formula & symmetry & functional & mean atomic volume [Å³/atom] \\
\hline
AlCu2Sr & P6_3/mmc & PET-OMat-S (machine-learned potential) & 21.5 \\
ZnCd2S2Te & I-4m2 & r2SCAN+rVV10 & 25.8 \\